Calculated properties

[HSE06 ΔSCF on r2SCAN+rVV10 geometries] clean surface of Al₂O₃ in the amorphous phase, C atom (bonded to 3 H and N; one of 2 alike) of intact adsorbed SiMe3(NMe2), coverage 0.90 per nm² (remark: its lab check passed, but had no case like this; one small patch, and a learned potential made the glass; at best metastable, as a reacted form is lower): E_B(C 1s) (adsorbate-free surface E_vac = 0, calibrated to one experimental line) = 291.82 eV
[PBEsol ΔSCF on r2SCAN+rVV10 geometries] α-cristobalite SiO₂(101) with 4.9 Q³ silanols/nm², C atom (in C5H12CuNO; bonded to 3 H and N; 1.3 Å above the adsorbate-free surface's top heavy atom) of the adsorbed product of the step O-H* + Cu(dmap)2 → O-Cu(dmap)* + Hdmap (dmap = 1-dimethylamino-2-propoxo), coverage 0.61 per nm² (remark: its lab check passed, but had no case like this; the product may have lower forms): E_B(C 1s) (adsorbate-free surface E_vac = 0, calibrated to one experimental line) = 291.70 eV
[PBEsol ΔSCF on r2SCAN+rVV10 geometries] hydroxylated monoclinic HfO2(-111), with 2.3 terminal OH and 2.3 bridging OH per nm², C atom (in CH3Cl2Si; bonded to 3 H and Si) of reacted SiMeCl3 (split into CH3Cl2Si (on Hf and O) and Cl (on Hf)), coverage 0.76 per nm² (remark: its lab check passed, but had no case like this; other products may be lower): E_B(C 1s) (adsorbate-free surface E_vac = 0, calibrated to one experimental line) = 289.57 eV